Calculated properties

r2SCAN predicts that an O atom (neighbours Zn at 1.88 Å (which has 3 O), Zn at 1.92 Å (4 O), In at 2.08 Å (6 O); 2.48 Å from the defect) with the most spin in its sphere at interstitial H (charge 0; as H on metal; nearest metals Zn at 1.6 Å, In at 2.1 Å, Zn at 3.2 Å, In at 3.5 Å and Ga at 3.6 Å) in amorphous InGaZnO4 of low density (4.75 g/cm³) (remark: a learned potential made the glass; the structure isn't a minimum in HSE06; this form is never the stable one in HSE06) has a s-projected atomic spin population (PAW sphere) of 0.005 electrons and a l = 1 projected spin population in the atom's PAW augmentation sphere of 0.165 electrons.